Simulation summary

According to r2SCAN+U, Ba$_4$CrNi$_3$O$_{28}$P$_8$ in P1, no. 1 has a calculated E$_g$ (direct) of 2.77 eV and a calculated E$_g$ (with SOC) of 2.74 eV.
According to r2SCAN+rVV10, Na2HfO3 in R-3 has a density of 6.12 g/cm³ and a cohesive energy per atom of 5.72 eV atom⁻¹.
At the r²SCAN level, Ti2WAl in Fm-3m shows a density of 8.00 g/cm³, an energy relative to competing phases of 21 meV per atom, a cohesive energy per atom of 5.50 eV atom⁻¹ and a N(E$_F$) of 0.73 per eV per atom.
According to r²SCAN, Co$_2$CuIrTe$_6$ in P$\bar{3}$1m, no. 162 has a formation enthalpy of -0.16 eV atom⁻¹.